| compound | symmetry | case | lab value | theory | remark | electron effective mass [m₀] |
|---|---|---|---|---|---|---|
| cubic SnBaO$_3$ | No. 221 | -1% axial strain in the [001] direction | SnBaO3 (cubic perovskite, Pm-3m): electron mass 0.19 m_e (film, 1.6e+19 carriers per cm³, n-type doped) | GGA-PBE | - | 0.13 |
| TiLi$_2$TeO$_6$ | No. 146 | keeping the Li$_2$ZrTeO$_6$ lattice | - | revTPSS | - | 0.91 |
| AlCsO$_2$ | No. 227 | - | - | TPSS | - | 0.34 |
| MnCdSeTe | No. 8 | - | - | GGA-PBEsol | - | 0.13 |
| YScGa4N6 | Cm | -0.8% biaxial strain in the (100) plane | - | r²SCAN | - | 0.55 |
| CaBrCl | No. 10 | -2.4% (001) biaxial strain | - | rSCAN | - | 0.69 |
| Sc2GaBiO6 | Cm | - | - | LDA | - | 1.09 |
| PbMg$_4$SiO$_8$ | No. 216 | +2% (111) biaxial strain | - | GGA-PBE | - | 0.25 |
| Mg$_2$SSe | No. 160 | - | - | r²SCAN | - | 0.25 |
| Sc$_3$YIn$_4$N$_8$ | No. 156 | -2% (11-20) biaxial strain | - | r²SCAN | - | 0.22 |
| Cr$_2$O$_3$ | No. 167 | +1.5% axial strain in the [11-20] direction | - | GGA-PBEsol | doubtful: the k-points may have missed a band edge, or a crossing of bands | 1.83 |
| TiZr$_2$HfO$_8$ | No. 111 | -1.5% (001) biaxial strain | - | GGA-PBEsol | doubtful | 2.23 |
| SnHfPb$_2$O$_6$ | No. 107 | keeping the Pb$_2$HfTiO$_6$ lattice | - | PBEsol+U | - | 0.29 |
| Hf$_3$Si$_3$N$_8$ | No. 174 | keeping the Ge$_3$Si$_3$N$_8$ lattice | - | GGA-PBEsol | - | 0.44 |
| BiTlCl$_4$ | No. 65 | - | - | GLLB-SC | - | 0.62 |
| Mg$_2$GeSnN$_4$ | No. 7 | -1% (001) biaxial strain | - | GGA-PBE | - | 0.20 |
| LaOH | No. 70 | at 3 GPa | - | r2SCAN+SOC | - | 0.55 |
| NbTaNa$_2$O$_6$ | No. 148 | - | - | GGA-PBEsol | doubtful | 0.47 |
| TiHfO$_4$ | No. 4 | -0.5% axial strain in the [100] direction | - | GGA-PBE | doubtful | 2.22 |
| Al$_2$In$_2$YN$_5$ | No. 8 | +2% [010] uniaxial strain, lateral dimensions fixed | - | RPBE | - | 0.22 |
| Rb$_3$NaH$_4$ | No. 47 | -0.5% axial strain in the [010] direction | - | LDA | - | 0.44 |
| GaIn$_5$As$_2$P$_4$ | No. 1 | -3% axial strain in the [010] direction | - | GGA-PBEsol | - | 0.04 |
| PbSeO$_3$ | - | free-standing 2D crystal, biaxial strain ε$_∥$ = +1.5% | - | LDA | - | 1.09 |
| Cd2Bi2S4IBr | Cm | - | - | r²SCAN | - | 0.35 |